* Nb₂Si₂BiSb [P4mm]: HSE06 (remark: doubtful: it includes the strain energy of another functional's geometry) energy of mixing from NbSiSb and NbSiBi in the P4/nmm structure 9.014 meV/atom